Computed values

Q: What does PBEsol give for the band of the antisymmetric Si-H stretch of SiH3 bonded to O (one mode per cell) at the reacting site after the step Hf-O-H* + SiH3(NiPr2) → Hf-O-SiH3* + HNiPr2 (earlier: HfCl4 binds at O-H and loses Cl as HCl, then H2O replaces the grafted group's Cl with OH, releasing HCl (three times)) on α-cristobalite SiO2(101) with 4.9 single silanols per nm² (1.6 nm² cell) (remark: the product may have lower forms)?
A: The mean length of the stretching bonds is 1.499 Å.

Q: What does HSE06 on r²SCAN geometries give for an In atom (bonded to 6 O at 2.11 to 2.29 Å) in amorphous InGaZnO₄ (a-InGaZnO₄) (quenched structure 8, no defects) (remark: such values missed their lab check, which had only other elements; a learned potential made the glass)?
A: The quadrupole coupling C_Q of ¹¹⁵In is -197 MHz.

Task: estimate the RPBE//rev-vdW-DF2 result for IrF(ads) on F-precovered Ir(211) with an F areal density of 5.5 × 10^14 cm⁻² (in-plane cell area 1.09 nm²) (remark: the same calculation in rev-vdW-DF2 missed its lab check on clean surfaces).
Answer: formation energy (against Ir(s), HF(g) and H2(g)) 0.72 eV and change in adsorption energy from the clean surface (positive if weaker) 0.88 eV

Q: What does r²SCAN+rVV10 give for the band of the antisymmetric Ge-H stretch of GeH3 bonded to Ge (2 modes per cell) at the reacting site before the step GeH3* → GeH* + H2(g) (at the two atoms of one dimer (Ge-GeH3 and Ge-H)) on otherwise H-covered Si(001)-2×1 (2.4 nm² cell) (remark: not checked against measurements; this method's intensities are noisy on Si and Ge, and weak ones by twofold or more)?
A: The infrared intensity (per cell, field normal to the surface) is 6.6 km/mol.

Q: What does LAK on r²SCAN geometries give for In2O3 (Ia-3) with Sn on 1.56% of the In sites (4.8×10²⁰ cm⁻³) (periodic array of neutral dopants, site beside 6 O, at the undoped r2SCAN lattice, site symmetry -3, no spin-orbit coupling) (remark: the same calculation in HSE06 missed its lab check; another form is close in energy, and other methods may prefer it)?
A: The computed change in the band gap (undoped host with as many electrons in jellium) is -0.002 eV, the rise of the absorption edge (undoped host with as many electrons in jellium) is 0.820 eV, the optical effective mass (undoped host with as many electrons in jellium) is 0.334 m_e and the unscreened plasma energy (undoped host with as many electrons in jellium) is 1.40 eV.

Task: estimate the r²SCAN result for a Ta atom occupying a Co lattice site (Ta(Co)) in CoSi (space group P2₁3, No. 198) (remark: it's magnetic in only some functionals).
Answer: relaxation volume (216-site supercell) 14.5 Å³, distance from the defect atom to the nearest Si atom 2.41 Å, Bader charge of the Ta defect atom 0.90 e and local magnetic moment of the Ta defect atom along the cell's 0.44 μB

Task: estimate the r²SCAN+rVV10 result for single Ti atom on freestanding pristine monolayer 1H-MoSe₂ (at the top of the penetration barrier).
Answer: distance from the sheet's mid-plane 1.70 Å, Bader charge of Ti 1.41 e, Hirshfeld moment of Ti 0.00 μB, net spin moment 0 μB, shortest Ti-Se distance 2.32 Å and shortest Ti-Mo distance 2.40 Å

Q: What does PBE0-D3(BJ)//ωB97X-D3(BJ) give for the gas-phase ion-pair formation e⁻ + GeMe(NH2) → Ge(NH2)⁺ + CH3⁻ + e⁻ (remark: not checked against measurements)?
A: The thermochemical threshold energy at 0 K is 9.64 eV.

Task: estimate the RPBE on r²SCAN+rVV10 geometries result for ferroelectric t-BaTiO₃(001) (P4mm) between (001)-oriented platinum plates with no voltage across them (13 cation planes thick, ending in BaO, fcc Pt strained to fit the film, abrupt single-domain model) (remark: the same calculation in HSE06 missed its lab check).
Answer: electron barrier (interface that the polarization points away from) 0.50 eV, electron barrier (interface that the polarization points toward) 0.87 eV, hole barrier (interface that the polarization points away from) 1.42 eV and hole barrier (interface that the polarization points toward) 1.05 eV

Q: What does HSE06 give for a Ni atom occupying an In lattice site (Ni(In)) in bixbyite In₂O₃ (minimum-energy configuration at every charge state) (remark: not checked against measurements)?
A: The relaxation volume (charge -1, Fermi level at the valence band top) is -4.7 Å³ and the relaxation volume (charge -1, Fermi level at the conduction band bottom) is -10.7 Å³.

Task: estimate the HSE06 on r²SCAN geometries result for an O atom (bonded to 3 In and 1 Zn; 2.73 Å from the defect) at an O vacancy (charge +2; the missing O was bonded to 3 In; nearest metals In at 2.1 Å, In at 2.6 Å, In at 3.4 Å, In at 3.5 Å and In at 3.5 Å) in amorphous In-Zn oxide (In:Zn = 2:1) (remark: such values missed their lab check; a learned potential made the glass).
Answer: quadrupole coupling C_Q of ¹⁷O -3.08 MHz

Q: What does rev-vdW-DF2//r²SCAN+rVV10 give for the reaction O-H* + HfCpCl3 → O-Hf(C5H5)Cl2* + HCl (HfCpCl3 = trichloro(cyclopentadienyl)hafnium) on OH-terminated amorphous HfO₂ (6.7 OH nm⁻²) (A = 1.19 nm² per cell) (remark: r2SCAN+rVV10 missed its lab check on barriers; from a constrained structure, not a true saddle; one patch of a glass that a learned potential made)?
A: The activation barrier (from the adsorbed state) is 1.00 eV and the transition-state energy (relative to the separated reactants) is -0.95 eV.

Task: estimate the LDA result for monoclinic (P21/c) HfO2 with Ti on 12.5% of the cation sites (stress-free, one quasi-random Hf28Ti4O64 cell) (remark: not checked against measurements).
Answer: energy relative to the polar Pca21 phase -57.6 meV per formula unit

Q: What does optB88-vdW//rev-vdW-DF2 give for the reaction SiF* → F* + Si* on Ru(0001) (remark: the same calculation in rev-vdW-DF2 missed its lab check)?
A: The activation barrier from the adsorbed reactant is 1.69 eV.

Q: What does optB88-vdW//rev-vdW-DF2 give for CHCHCHC on Al-terminated θ-CuAl₂(001) (remark: the same calculation in rev-vdW-DF2 missed its lab check)?
A: The formation energy (against CH4(g) and H2(g)) is 4.61 eV.

Task: estimate the r²SCAN-D4//PBE0-D3(BJ) result for the gas-phase reaction GaMe2(OtBu) → GaMe(OtBu) + Me (remark: not checked against measurements).
Answer: bond dissociation enthalpy at 298 K 283.2 kJ/mol